First-principles data

PBEsol on HSE06 geometries gives Pt on Ga's site in InGaZnO4 in P2/m (Ga and Zn ordered in rows, charge 0, spin 1/2, about Cs symmetry, nucleus: Ga with 5 O at 1.91 to 2.02 Å, 3.14 Å from the atom with the most spin) (remark: the isotropic part lacks core polarization) a ⁶⁹Ga isotropic hyperfine coupling of -21.7 MHz and an axial hyperfine coupling constant b of ⁶⁹Ga (with A∥ = a + 2b) of 0.36 MHz.